{"compound": "Co2Pt3Cu", "space_group": "P4/mmm", "system": "(101) slab, 5.2 Å thick film", "method": "r2SCAN", "magnetization M [Bohr magnetons per atom]": 0.9}
{"compound": "UPt3", "space_group": "P63/mmc", "method": "mBEEF", "magnetization M [Bohr magnetons per atom]": 0.4}
{"compound": "Fe2Pd6Ag", "space_group": "C2/m", "system": "(100) slab, 8.1 Å thick film", "method": "PBEsol", "magnetization M [Bohr magnetons per atom]": 0.9}
{"compound": "Ir4Rh5Ni", "space_group": "P4/mmm", "method": "r2SCAN", "magnetization M [Bohr magnetons per atom]": 0.1}
{"compound": "V3C2", "space_group": "R-3c", "system": "(0001) slab, 6.8 Å thick film", "method": "r2SCAN", "magnetization M [Bohr magnetons per atom]": 0.5}
{"compound": "MoGe2O6", "space_group": "C2/c", "method": "HSEsol", "magnetization M [Bohr magnetons per atom]": 0.2}
{"compound": "CoPt2Cu", "space_group": "I4/mmm", "method": "v2-sregTM", "magnetization M [Bohr magnetons per atom]": 0.6}
{"compound": "FePt4Ni4", "space_group": "I4/mmm", "system": "(100) surface, 7.8 Å film", "method": "r2SCAN", "magnetization M [Bohr magnetons per atom]": 0.9}
{"compound": "MnFe2Pd3Ni3", "space_group": "R32", "method": "LDA", "magnetization M [Bohr magnetons per atom]": 1.4}
{"compound": "Ru2CoNi3", "space_group": "P3m1", "system": "(11-20) slab, 3.9 Å thick film", "method": "r2SCAN", "magnetization M [Bohr magnetons per atom]": 0.9}
{"compound": "NaNiO2", "space_group": "Pmmn", "system": "(100) slab, 7.0 Å thick film", "method": "PBEsol", "magnetization M [Bohr magnetons per atom]": 0.3}
{"compound": "Ta2MnRu", "space_group": "P4/mmm", "system": "(110) slab, 6.5 Å thick film", "method": "LDA (VWN)", "magnetization M [Bohr magnetons per atom]": 0.0}
{"compound": "Co2PtNi", "space_group": "I4/mmm", "system": "(100) surface, 5.4 Å film", "method": "r2SCAN", "magnetization M [Bohr magnetons per atom]": 1.3}
{"compound": "NbFe2In", "space_group": "Fm-3m", "system": "(110) slab, 8.6 Å thick film", "method": "HISS", "magnetization M [Bohr magnetons per atom]": 1.2}
{"compound": "KLiRhF6", "space_group": "P312", "system": "(11-20) slab, 10.5 Å thick film", "method": "HISS", "magnetization M [Bohr magnetons per atom]": 0.1}
{"compound": "HfCo6Zn5", "system": "(010)-oriented film, ~12 Å slab cut parallel to {110} of the cubic parent structure, with Hg occupying the outermost Zn sites", "method": "N12", "magnetization M [Bohr magnetons per atom]": 0.3}